First-principles data

Compound & Functional & Result \\
\hline
GeMe2(OMe)2, 200 °C & B3LYP-D3(BJ) saddle energies with OrbMol vibrations in transition-state theory and a hole-coating simulation & log₁₀ of the saturation dose for coating the hole, in Pa·s 6.52 \\
dimethylsilyl methyl ether at 200 °C & B3LYP-D3(BJ) saddle energies with OrbMol vibrations in transition-state theory and a hole-coating simulation & log₁₀ of the saturation dose for coating the hole, in Pa·s 11.3; log10 of the fractional coverage of the slower surface -3.10 \\
(dimethylamino)dimethylgermane at 200 °C & B3LYP-D3(BJ) saddle energies with OrbMol vibrations in transition-state theory and a hole-coating simulation & log₁₀ of the saturation dose for coating the hole, in Pa·s 1.87; log10 of the fractional coverage of the slower surface -9.03 \\
(CH3)2BSCH3 (T = 200 °C) & B3LYP-D3(BJ) saddle energies with OrbMol vibrations in transition-state theory and a hole-coating simulation & log₁₀ of the saturation dose for coating the hole, in Pa·s 7.21 \\